First-principles data

| Compound | Symmetry | System | Method | Remark | Result |
|---|---|---|---|---|---|
| isolated neutral Ru–Ru atom pair | - | lowest state identified, spin-unrestricted SCF | scalar-relativistic r2SCAN | - | ⟨S^2⟩ at 0.7 Å separation 12; ⟨S^2⟩ at 0.8 Å separation 6.03; ⟨S^2⟩ at 0.9 Å separation 6.03; ⟨S^2⟩ at 1 Å separation 6.03; ⟨S^2⟩ at 1.1 Å separation 2.01; ⟨S^2⟩ at 1.2 Å separation 2.01 |
| anatase TiO2 | I41/amd | interstitial B, in the lowest form on its migration path | HSE06 hybrid DFT | not checked against measurements | lowest of the three principal elastic dipole components, charge +3, Fermi level pinned to the VBM (positive = lattice dilation) 9.6 eV; elastic dipole tensor, middle principal component, q = +3, EF at VBM, positive if the defect expands the lattice 11.3 eV; most positive principal value of the elastic dipole tensor for charge state +3, Fermi level pinned at the VBM (positive for an expansive defect) 11.9 eV |
| a-InGaZnO4 (cooling rate 270 K/ps) | - | Ga atom (bonded to 4 O at 1.80 to 1.91 Å), pristine, quenched model 2 | r2SCAN with semicore states | such values missed their lab check; a learned potential made the glass | ⁷¹Ga C_Q 21.7 MHz |
| free-standing (001) slab of antipolar orthorhombic (Pbca) HfO2 with 8 cation layers | - | hkl relative to a 10.0 Å × 5.2 Å × 5.0 Å cell, unpassivated | r2SCAN+rVV10 | not checked against measurements | mean interplanar spacing of cation planes 1 and 2 over both film surfaces, indexed from each surface inwards 2.273 Å; mean interplanar spacing of cation planes 2 and 3 over both film surfaces, indexed from each surface inwards 2.568 Å; mean interplanar spacing of cation planes 3 and 4 over both film surfaces, indexed from each surface inwards 2.518 Å; mean interplanar spacing of cation planes 4 and 5 over both film surfaces, indexed from each surface inwards 2.523 Å |
| the aqueous cleavage of the Si-O bond of Si(OH)3-OSiH3 (a cluster model of SiO2) by water | - | 6 further explicit waters, in pure water, associative path | LC-ωPBE-D3(BJ)/SMD//B3LYP-D4 | this method missed its lab check; in ωB97M-V/SMD it lies below a neighboring minimum, so is no barrier from that side | first transition-state free energy with respect to infinitely separated reactants (silicon–oxygen bond formation and hydrogen transfer, 25 °C) 61.9 kJ mol⁻¹; Gibbs free energy of the second transition state (H transfer) relative to the separated reactants at 25 °C 72.5 kJ mol⁻¹; free energy of the third transition state (Si-O bond breaking) with respect to the isolated reactants at 25 °C 73.0 kJ mol⁻¹ |
| α-cristobalite SiO2(101) with 4.9 single silanols per nm² | - | etch step (*O)3SiH + HF(g) + H2O(g) → (*O)2SiHF + *OH + H2O(g) (HF breaking the Si-O back bond, with H2O as the proton's relay), 1.63 nm² cell | r2SCAN+rVV10 | - | ZPE correction to the activation energy from the adsorbed state -0.05 eV; ZPE(TS) − ZPE(separated reactants) 0.14 eV; ΔZPE for co-adsorption of both molecules prior to reaction 0.19 eV; ZPE correction to the reaction energy (separated reactants → separated products) 0.10 eV |
| Si–H bond rupture in aqueous medium with F⁻ as the etching species (SiGeSn represented by the cluster Si(SiH3)(SnH3)(OH)–H) | - | 3 further explicit waters, etchant at 1 mol/L | r2SCAN-D4/SMD//B3LYP-D4 | this method missed its lab check | Gibbs energy change ΔG for forming the prereaction complex from the separated reactants at 25 °C 15.2 kJ mol⁻¹; relative Gibbs energy of the post-reaction complex (25 °C, separated reactants as zero) -49.3 kJ mol⁻¹ |
| the gas-phase dissociation ZnMe(OSiMe3)⁺ → Zn(OSiMe3)⁺ (rearranged) + CH3 | - | - | ωB97M-V//ωB97X-D3(BJ) | not checked against measurements | dissociation energy D_0 0.56 eV |
| interstitial Cl in amorphous In-Ga-Zn oxide (In:Ga:Zn = 1:2:1) | - | Fermi level at the conduction band minimum, against ½Cl2 | HSE06 (relaxed in HSE06) | a learned potential made the glass; not checked against measurements | SD of E_form over sites (charge state -1) 0.60 eV |
| AlMe2Cl on clean TaC(100) | - | non-dissociative adsorption, θ = 0.78 nm⁻² | vdW-DF2 | the same calculation in r2SCAN+rVV10 missed its lab check | ΔE_ads relative to ½ [Al(CH3)2Cl]2(g) -0.86 eV |
| pristine Mo(110) | - | Cl atom (bonded to Al, and to Mo of the surface) of intact adsorbed AlMe2Cl, surface coverage 0.89 nm⁻² | r2SCAN ΔSCF on r2SCAN+rVV10 geometries | its lab check passed, but had no case like this; at best metastable, as a reacted form is lower | Cl 2p3/2 binding energy (referenced to the Fermi level, calibrated to one measured line) 199.02 eV |
| amorphous indium gallium zinc oxide with an atomic ratio of In:Ga:Zn = 2:2:1 | - | O atom (bonded to 2 In and 2 Ga at 1.89 to 2.47 Å), pristine, quenched model 4 | r2SCAN meta-GGA | such values missed their lab check; a learned potential made the glass | C_Q (e²qQ/h) of ¹⁷O 3.07 MHz; EFG asymmetry parameter η 0.12 |
| rutile-type SnO2(110) slab with 7.0 HCl per nm² adsorbed on its originally bare surface | - | surface area of 1.29 nm² per cell | r2SCAN+rVV10 | a rebuilt layer, which a real surface needn't reach; sensitive to the slab's thickness | highest occupied state of the slab's upper half relative to the vacuum level -7.44 eV; lowest empty level of the top half of the slab, measured from vacuum -5.91 eV |
| amorphous In-Zn-O with In:Zn = 1:1 | - | O atom (bonded to 2 In and 1 Zn; 2.98 Å from the defect) at an O vacancy holding one H (charge +1; as H on metal; the missing O was bonded to 2 In and 1 Zn; nearest metals In at 2.0 Å, Zn at 2.1 Å, In at 2.2 Å, In at 3.1 Å and Zn at 3.7 Å) | r2SCAN meta-GGA | not checked against measurements; a learned potential made the glass; without the cell's charged background, about 0.2 eV higher per unit of positive charge; with the core hole its sign may differ | ΔEB(O 1s, initial state) with respect to the pristine-film O average -0.05 eV; O 1s BE shift (initial state only, same atom, defective minus pristine) 0.12 eV |
| gaseous SnMe3(OCH2CF3)⁻ | - | doublet, anion of: trimethyl(2,2,2-trifluoroethoxo)tin | ωB97X-D3(BJ) | the ion is at best metastable | q_Hirshfeld(Sn) 0.31 e; least positive Hirshfeld group charge among the methyl ligands -0.28 e; maximum Hirshfeld charge on a single methyl ligand -0.23 e; Hirshfeld charge on the 2,2,2-trifluoroethoxo ligand -0.55 e; Hirshfeld spin population on the Sn atom 0.56; minimum Hirshfeld spin population of an individual coordinated methyl group 0.02 |
| gas-phase addition reaction of MoO2Cl2 with SiH4 giving Mo(SiH3O)(OH)Cl2 | - | - | ωB97M-V//ωB97X-D3(BJ) | not checked against measurements | ΔrH(298 K) -93.7 kJ mol⁻¹; reaction Gibbs energy ΔrG at 100 °C and 1 bar -53.4 kJ mol⁻¹; reaction Gibbs energy ΔrG at 200 °C and 1 bar -41.8 kJ mol⁻¹; reaction Gibbs energy ΔrG at 300 °C and 1 bar -30.2 kJ mol⁻¹; reaction Gibbs energy ΔrG at 400 °C and 1 bar -18.8 kJ mol⁻¹ |
| isolated neutral B–S atom pair | - | lowest electronic state found, head-on collision, vs. center-of-mass energy | scalar-relativistic Hartree-Fock | not checked against measurements | distance of closest approach at 1 eV 1.254 Å; distance of closest approach at 3 eV 1.209 Å; distance of closest approach at 10 eV 1.103 Å; distance of closest approach at 30 eV 0.941 Å; distance of closest approach at 100 eV 0.685 Å; distance of closest approach at 300 eV 0.4621 Å |
| an isolated pair of neutral Pd and Hg atoms | - | lowest electronic state found, head-on collision, by centre-of-mass energy | scalar-relativistic PBE0 | not checked against measurements | distance of closest approach at 1 eV 2.117 Å; distance of closest approach at 3 eV 1.983 Å; distance of closest approach at 10 eV 1.771 Å; distance of closest approach at 30 eV 1.537 Å; distance of closest approach at 100 eV 1.255 Å; distance of closest approach at 300 eV 0.998 Å |
| β-Si3N4 (0001) facet functionalized with NH2 at 6.0/nm² and NH at 6.0/nm² | - | surface N atom (bonded to 2 H and 2 Si; donating 2 H bonds to N; 1.4 Å below the adsorbate-free surface's top heavy atom) beside the adsorbed product of the step N-WF5* + NH3 → N-WF4(NH2)* + HF (earlier: WF6 binds at N-H and loses F as HF), surface coverage 0.67 nm⁻² | r2SCAN ΔSCF on r2SCAN+rVV10 geometries | its lab check passed, but had no case like this; the product may have lower forms | N 1s core-level binding energy (CLBE, from the surface's pre-adsorption vacuum level, aligned to one measured peak) 403.10 eV; nitrogen 1s core-electron binding energy shift (ΔCEBE) from the same level in the substrate 2.68 eV; initial-state contribution to the substrate-referenced nitrogen 1s binding-energy shift 2.15 eV; screening component of the substrate-referenced nitrogen 1s binding-energy shift 0.53 eV |
| the reaction Ru(CH2CHCH2)* → Ru* + CH2CHCH2* on Ru(0001) | - | - | rev-vdW-DF2 | - | Ru-C separation at the saddle point for the dissociating bond 2.93 Å; modulus of the imaginary harmonic frequency of the transition structure on a rigid slab 57 cm⁻¹; q_Bader(ads) at the TS -0.49 e; E_ZPE(TS) − E_ZPE(IS) -0.11 eV |
| LuRu2Si2 | No. 139 | r2SCAN lattice parameters and atomic positions | HSE06 hybrid DFT | - | average Fermi velocity 6.69 ×10⁵ m/s |
| wurtzite GaN | - | Fe_Ga defect, within the relaxation time approximation at 300 K, 1 × 10^20 defects per cm^3, each with charge +1 and 4 unpaired electrons, no scattering by free carriers | r2SCAN + T-matrix and Boltzmann transport | this method missed its lab check on dopants that give free carriers; the defect's scattering is probably a little low; leaves out scattering by the defect's spin or reorientation; sensitive to a small gap between the defect's levels | phonon frequency at 50% cumulative lattice thermal conductivity 2.5 THz; phonon mean free path Λ corresponding to a normalized cumulative thermal conductivity of 50% 420 nm |
| intermediate in the aqueous cleavage of the Si-Si bond of Si(SiH3)(CH3)(OH)-SiH3 (a cluster model of silicon with carbon) by HF | - | 3 further explicit waters, etchant at 1 mol/L, associative path; at this point: adduct | ωB97M-V/SMD//B3LYP-D4 | - | Wiberg bond index (WBI) for the Si-Si bond to the departing group 0.76; charge of the central Si in Knizia's intrinsic atomic orbital scheme 1.11 e; q_IAO(leaving Si) 0.12 e; Wiberg index of the Si–F bond just formed 0.36 |
| In2O3 (Ia-3) with W on 3.12% of the In sites (9.5×10²⁰ cm⁻³) | - | periodic array of neutral dopants, site beside 6 O, at the undoped r2SCAN lattice, site symmetry 2, no spin-orbit coupling | HSE06 on r2SCAN geometries | not checked against measurements; another form is close in energy, and other methods may prefer it | magnetic moment per dopant atom 2.58 μ_B; magnetic moment of the tungsten atom 1.54 μ_B; magnetization on the sites adjacent to W 0.04 μ_B |